Computed values

We ran DFT-PBE on ordered In0.5Ga0.5N (Pmn21) (+2% uniaxial strain along [010]) and found that its volume is 13.9 Å³ per atom.